{"formula": "WTi3Se3Te5", "sg": "P3m1", "case": "on the lattice of WMo3Se3Te5", "xc": "rev-vdW-DF2", "average DOS within approximately ±0.4 eV of the Fermi level [states/eV per atom]": 0.646}
{"formula": "CoCu3", "sg": "P-6m2, No. 187", "xc": "MACE-MPA-0 (machine-learned potential)", "cell volume per atom [Å^3/atom]": 11.7}
{"formula": "AlBN2", "sg": "P3m1", "case": "at 5 GPa", "xc": "r2SCAN meta-GGA", "calculated band gap Eg [eV]": 4.58}
{"formula": "CuIn2", "sg": "I4/mmm, No. 139", "xc": "DFT-LDA", "remark": "doubtful: it includes the strain energy of another functional's geometry", "formation enthalpy [eV atom⁻¹]": 0.10}
{"formula": "FeCoPdCu", "sg": "Pmmm, No. 47", "case": "+3% (001) biaxial strain", "xc": "DFT (PBEsol)", "longest Pd–neighbour distance in the first coordination sphere [Å]": 2.629, "strain perpendicular to the (001) plane [%]": -3.254}
{"formula": "Cs2PtC2", "sg": "P-3m1, No. 164", "xc": "DFT (PBE)", "remark": "doubtful", "electron effective mass m* [m_e]": 0.36}
{"formula": "LiHV2O6", "sg": "R3, No. 146", "xc": "DFT (PBEsol)", "remark": "doubtful", "directional harmonic mean hole mass ⟨1/mh*⟩⁻¹ [m_e]": 2.993}
{"formula": "Nb2WMoS8", "sg": "Pmm2, No. 25", "case": "+2% strain applied along the [100] axis", "xc": "GFN1-xTB (tight binding)", "remark": "doubtful: this method may have relaxed the cell to another structure than the given one", "cell volume per atom [Å^3/atom]": 17.0}
{"formula": "PtPd3Ge2Si2", "sg": "Pm, No. 6", "case": "[010]–[001] shear strain: +6.75%", "xc": "MACE-MPA-0 (machine-learned potential)", "E_strain [meV per atom]": 12.05, "shear stress component [GPa]": 3.653}
{"formula": "MnS", "sg": "P6_3/mmc, No. 194", "case": "[1-100]–[0001] shear strain: +3.38%", "xc": "r2SCAN meta-GGA", "remark": "doubtful: it includes the strain energy of another functional's geometry", "E_strain [meV per atom]": 2.969}
{"formula": "BaCaTi2O6", "sg": "Imm2, No. 44", "case": "-3% [100] uniaxial strain, lateral dimensions fixed", "xc": "rigid-ion Morse (force field)", "remark": "doubtful", "E_strain [meV per atom]": 11.54, "σ_uniaxial (tensile > 0) [GPa]": -10.51}
{"formula": "Mn6FePd", "sg": "Pm-3, No. 200", "xc": "DFT (PBE)", "remark": "not the ground state", "incompressibility [GPa]": 235}
{"formula": "InScNP", "sg": "P3m1, No. 156", "xc": "DFT (PBE)", "incompressibility [GPa]": 87}
{"formula": "BaSrRuTiO6", "sg": "I-4m2, No. 119", "xc": "DFT (PBE)", "magnetic moment per atom [μB/atom]": 0.20}
{"formula": "NaLiSO", "sg": "P3m1, No. 156", "xc": "r2SCAN meta-GGA", "calculated band gap Eg [eV]": 0.45}
{"formula": "Ba2SnTiO6", "sg": "P4/mmm, No. 123", "case": "+1.6% (001) biaxial strain", "xc": "PET-OMAD-S (machine-learned potential)", "E_strain [meV per atom]": 6.416, "avg. in-plane stress (+ = tension) [GPa]": 4.692}